According to DFT-PBE, magnesium germanium nitride (P3m1) (+0.8% strain applied along the [0001] axis) has a lattice parameter a of 3.240 Å, a c-axis lattice parameter of 5.461 Å, a ρ of 4.179 g/cm³, an avg. NN distance rNN of 1.900 Å and a mean strain normal to the load axis of -0.143 %. As measured, unstrained MgGeN2 (Pna21) has a density of 4.41 g/cm³ (X-ray density, X-ray powder diffraction).
At the DFT-r2SCAN level, Sr3FeNiO6 (R-3c) shows a largest local magnetic moment (spin contribution) of 4.050 μB.